DFT results

Compound; Space group; Method; Unscreened plasma energy of free electrons [eV]; Least unscreened plasma energy over polarisations [eV]; Lowest plasmon [eV]; Plasmonic quality −ε1/ε2 at 633 nm; Sunlight absorbed by an opaque piece [%]; Daylight through a 10 nm film [%]
Sr-Rh-In-Sn compound SrRh2InSn; P4/nmm; r2SCAN meta-GGA; 4.02; 3.75; 12.37; 0.53; 38; 33